formula	case	theory	remark	result
otherwise H-covered Si(001)-(2×1) with an in-plane strain of +3.0%	reaction Cl* + H* → HCl(g) (recombinative desorption; both atoms leave one Si atom) with both atoms from the first of two neighbouring top atoms that aren't dimerised (SiH-Cl and SiH-H), slab model with a 2.51 nm² lateral cell	HSE06-D3(BJ)//r2SCAN+rVV10	r2SCAN+rVV10 missed its lab check on barriers	activation barrier 2.74 eV; reverse barrier (from the adsorbed products) 0.53 eV
SiO2 (amorphous, OH surface density 4.1/nm²)	etch step (*O)3Si(OH) + H2O(g) + NH3(g) → (*O)2Si(OH)2 + *OH + NH3(g) (H2O breaking the Si-O back bond, with NH3 as the proton's relay), initial coordination shell of the reacting Si: 4 O at 1.59, 1.62, 1.64 and 1.65 Å, scissile bond 1.62 Å, supercell area 1.45 nm²	RPBE//r2SCAN+rVV10	r2SCAN+rVV10 missed its lab check on barriers; one patch of a glass that a learned potential made; one site of one small amorphous model; the saddle covers only part of the step; the surface is metastable, as it has a lower form	activation barrier (from the adsorbed state) 1.47 eV; transition-state energy (relative to the separated reactants) 0.50 eV; reverse barrier (from the adsorbed products) 0.12 eV